PET-MAD-S 1.6+D3(BJ) (machine-learned potential) predicts that H5NBr2 [Imm2] has an isotropic shear modulus μ (Hill approximation) of 4.90 GPa, an isotropic Young's modulus in the Voigt–Reuss–Hill (VRH) scheme of 13.11 GPa and a VRH Poisson's ratio of 0.337.
PET-OMat-S (machine-learned potential) gives AlIrHfSr [F-43m, No. 216] an isotropic shear modulus μ (Hill approximation) of 23.20 GPa, an isotropic Young's modulus in the Voigt–Reuss–Hill (VRH) scheme of 64.96 GPa, an elastic constant C11 of 160.2 GPa, an elastic constant C12 of 81.93 GPa, an elastic constant C44 of 16.12 GPa and a VRH Poisson's ratio of 0.400.
DFT-PBEsol gives ordered Ba2Sn0.5Si0.5Se4 [Pm, No. 6] an isotropic shear modulus μ (Hill approximation) of 12.33 GPa, an isotropic Young's modulus in the Voigt–Reuss–Hill (VRH) scheme of 32.40 GPa, a VRH Poisson's ratio of 0.314, a polycrystalline longitudinal sound velocity of 2.971 km/s and an aggregate shear-wave velocity VS of 1.548 km/s.
DFT-PBEsol predicts that Na3RbAg2Bi2 [Pm] has an isotropic shear modulus μ (Hill approximation) of 9.25 GPa, an isotropic Young's modulus in the Voigt–Reuss–Hill (VRH) scheme of 24.22 GPa, a VRH Poisson's ratio of 0.310, a polycrystalline longitudinal sound velocity of 2.479 km/s and an aggregate shear-wave velocity VS of 1.302 km/s.
SevenNet-l3i5 (machine-learned potential) predicts that Na2LaBiS4 [P2/m] has an isotropic shear modulus μ (Hill approximation) of 19.65 GPa, an isotropic Young's modulus in the Voigt–Reuss–Hill (VRH) scheme of 50.36 GPa, a VRH Poisson's ratio of 0.281, a polycrystalline longitudinal sound velocity of 3.877 km/s, an aggregate shear-wave velocity VS of 2.138 km/s and a Debye characteristic temperature from elastic data of 241.9 K.
PET-OMat-S (machine-learned potential) predicts that WNb2C2 [R3m, No. 160] has an isotropic shear modulus μ (Hill approximation) of 123.0 GPa, an isotropic Young's modulus in the Voigt–Reuss–Hill (VRH) scheme of 319.0 GPa, an elastic constant C11 of 445.6 GPa, an elastic constant C12 of 144.0 GPa, an elastic constant C13 of 189.8 GPa and an elastic constant C33 of 416.5 GPa.
DFT-PBEsol predicts that GaTlCl5F [P1, No. 1] has an isotropic shear modulus μ (Hill approximation) of 15.46 GPa, an isotropic Young's modulus in the Voigt–Reuss–Hill (VRH) scheme of 39.13 GPa, a maximum phonon frequency at Γ (simulation cell) of 423.4 1/cm, a mixing energy relative to TlGaF6 and TlGaCl6 in the R-3 structure of 21.04 meV/atom, a VRH Poisson's ratio of 0.266 and a polycrystalline longitudinal sound velocity of 3.307 km/s.
DFT-PBEsol gives ZrSrO2Te [P4mm, No. 99] an isotropic shear modulus μ (Hill approximation) of 33.21 GPa, an isotropic Young's modulus in the Voigt–Reuss–Hill (VRH) scheme of 88.53 GPa, an elastic constant C11 of 178.7 GPa, an elastic constant C12 of 52.36 GPa and an elastic constant C13 of 66.18 GPa.
SevenNet-l3i5+D3(BJ) (machine-learned potential) gives ordered BiSeI0.25Br0.5Cl0.25 [Cm, No. 8] an isotropic shear modulus μ (Hill approximation) of 8.33 GPa, an isotropic Young's modulus in the Voigt–Reuss–Hill (VRH) scheme of 21.92 GPa, a maximum phonon frequency at Γ (simulation cell) of 172.8 1/cm, a mixing energy relative to Bi2Se2IBr and Bi2Se2BrCl in the Pm structure of 4.528 meV/atom and a VRH Poisson's ratio of 0.316.
PET-OMat-S+D3(BJ) (machine-learned potential) gives Ga5InSe6 [Cm, No. 8] an isotropic shear modulus μ (Hill approximation) of 17.05 GPa, an isotropic Young's modulus in the Voigt–Reuss–Hill (VRH) scheme of 42.65 GPa, a maximum phonon frequency at Γ (simulation cell) of 295.8 1/cm, a mixing energy relative to GaSe and InSe in the C2/m structure of -0.404 meV/atom and a VRH Poisson's ratio of 0.250.
PET-OMat-S (machine-learned potential) gives AlGa2In3As6 [P-4m2, No. 115] an isotropic shear modulus μ (Hill approximation) of 29.72 GPa, an isotropic Young's modulus in the Voigt–Reuss–Hill (VRH) scheme of 75.19 GPa, an elastic constant C11 of 99.68 GPa, an elastic constant C12 of 20.84 GPa, an elastic constant C13 of 39.44 GPa and an elastic constant C33 of 80.68 GPa.
PET-OMAD-S (machine-learned potential) gives TiTaHfSi6 [P2, No. 3] an isotropic shear modulus μ (Hill approximation) of 103.6 GPa, an isotropic Young's modulus in the Voigt–Reuss–Hill (VRH) scheme of 252.7 GPa, a VRH Poisson's ratio of 0.220, a polycrystalline longitudinal sound velocity of 6.304 km/s, an aggregate shear-wave velocity VS of 3.779 km/s and a Debye characteristic temperature from elastic data of 508.7 K.
rVV10 predicts that ScInCl4Br2 [C2] has an isotropic shear modulus μ (Hill approximation) of 8.54 GPa, an isotropic Young's modulus in the Voigt–Reuss–Hill (VRH) scheme of 22.10 GPa, a maximum phonon frequency at Γ (simulation cell) of 299.1 1/cm, a mixing energy relative to ScCl2Br and InCl2Br in the C2/m structure of 10.35 meV/atom and a VRH Poisson's ratio of 0.295.
SevenNet-0 (machine-learned potential) predicts that Ni4AgW [F-43m, No. 216] has an isotropic shear modulus μ (Hill approximation) of 54.75 GPa, an isotropic Young's modulus in the Voigt–Reuss–Hill (VRH) scheme of 151.3 GPa, an elastic constant C11 of 257.7 GPa, an elastic constant C12 of 191.9 GPa, an elastic constant C44 of 77.07 GPa and a VRH Poisson's ratio of 0.382.
SevenNet-l3i5 (machine-learned potential) predicts that La2Ru3Pt [R-3m] has an isotropic shear modulus μ (Hill approximation) of 13.15 GPa, an isotropic Young's modulus in the Voigt–Reuss–Hill (VRH) scheme of 38.20 GPa, an elastic constant C11 of 170.4 GPa, an elastic constant C12 of 158.7 GPa, an elastic constant C13 of 108.1 GPa and an elastic constant C33 of 143.4 GPa.
MACE-MPA-0 (machine-learned potential) gives TaSrO3 [Imma, No. 74] an isotropic shear modulus μ (Hill approximation) of 46.44 GPa, an isotropic Young's modulus in the Voigt–Reuss–Hill (VRH) scheme of 128.2 GPa, a VRH Poisson's ratio of 0.380, a polycrystalline longitudinal sound velocity of 5.513 km/s, an aggregate shear-wave velocity VS of 2.427 km/s and a Debye characteristic temperature from elastic data of 344.0 K.
PET-OMat-S (machine-learned potential) predicts that CaNiCuSi2 [I-4m2] has an isotropic shear modulus μ (Hill approximation) of 53.18 GPa, an isotropic Young's modulus in the Voigt–Reuss–Hill (VRH) scheme of 135.2 GPa, an elastic constant C11 of 173.6 GPa, an elastic constant C12 of 40.86 GPa, an elastic constant C13 of 73.17 GPa and an elastic constant C33 of 169.6 GPa.
PET-MAD-S 1.6 (machine-learned potential) predicts that Mo6VTi [P4/mmm, No. 123] has an isotropic shear modulus μ (Hill approximation) of 80.17 GPa, an isotropic Young's modulus in the Voigt–Reuss–Hill (VRH) scheme of 209.0 GPa, an elastic constant C11 of 278.5 GPa, an elastic constant C12 of 149.4 GPa, an elastic constant C13 of 105.3 GPa and an elastic constant C33 of 320.3 GPa.
PET-OMat-S (machine-learned potential) predicts that WMoRh2 [Pmmm] has an isotropic shear modulus μ (Hill approximation) of 139.8 GPa, an isotropic Young's modulus in the Voigt–Reuss–Hill (VRH) scheme of 357.9 GPa, a VRH Poisson's ratio of 0.279, a polycrystalline longitudinal sound velocity of 5.799 km/s, an aggregate shear-wave velocity VS of 3.208 km/s and a Debye characteristic temperature from elastic data of 433.1 K.
PET-MAD-S 1.6 (machine-learned potential) gives CuPdSr2As2 [P-6m2, No. 187] an isotropic shear modulus μ (Hill approximation) of 34.73 GPa, an isotropic Young's modulus in the Voigt–Reuss–Hill (VRH) scheme of 88.29 GPa, an elastic constant C11 of 130.2 GPa, an elastic constant C12 of 60.81 GPa, an elastic constant C13 of 31.96 GPa and an elastic constant C33 of 88.88 GPa.
SevenNet-0+D3(BJ) (machine-learned potential) predicts that BiSbSSe2 [Cm] has an isotropic shear modulus μ (Hill approximation) of 13.35 GPa, an isotropic Young's modulus in the Voigt–Reuss–Hill (VRH) scheme of 36.09 GPa, a maximum phonon frequency at Γ (simulation cell) of 231.9 1/cm and a VRH Poisson's ratio of 0.352.
PET-OMAD-S (machine-learned potential) predicts that YAl [Pm-3m] has an isotropic shear modulus μ (Hill approximation) of 36.26 GPa, an isotropic Young's modulus in the Voigt–Reuss–Hill (VRH) scheme of 90.69 GPa, an elastic constant C11 of 80.51 GPa, an elastic constant C12 of 50.60 GPa, an elastic constant C44 of 64.64 GPa and a VRH Poisson's ratio of 0.251.
MACE-MPA-0 (machine-learned potential) predicts that CuYOS [R-3m, No. 166] has an isotropic shear modulus μ (Hill approximation) of 41.52 GPa, an isotropic Young's modulus in the Voigt–Reuss–Hill (VRH) scheme of 108.0 GPa, an elastic constant C11 of 158.1 GPa, an elastic constant C12 of 74.25 GPa, an elastic constant C13 of 48.64 GPa and an elastic constant C33 of 155.1 GPa.
Stillinger-Weber (force field) gives ordered Cd0.5Hg0.5S0.75Te0.25 [Pc, No. 7] an isotropic shear modulus μ (Hill approximation) of 27.12 GPa, an isotropic Young's modulus in the Voigt–Reuss–Hill (VRH) scheme of 70.42 GPa, a maximum phonon frequency at Γ (simulation cell) of 360.2 1/cm, a mixing energy relative to Hg4S3Te and Cd4S3Te in the Pmn21 structure of -0.008 meV/atom, a VRH Poisson's ratio of 0.298 and a polycrystalline longitudinal sound velocity of 3.798 km/s.